First-principles data

1. NbFe2Pd8 in C2/m: PBEsol D(E) averaged from about 0.4 eV below to about 0.4 eV above EF 0.794 states/eV per atom, spin polarization P close to the Fermi level -36.62 %, largest atomic spin magnetic moment 3.110 μ_B
2. CuS in P63mc: RPA@r²SCAN ΔHf -0.23 eV/atom [observed: CuS (P63/mmc): formation enthalpy = -53.1 kJ/mol (298 K)]
3. ZnIn2GeO6 in P4/mmm: PBEsol D(E) averaged from about 0.2 eV below to about 0.2 eV above EF 0.179 states/eV per atom
4. YPt2Ge2 in P4/nmm, at 3 GPa: PBEsol D(E) averaged from about 0.2 eV below to about 0.2 eV above EF 0.520 states/eV per atom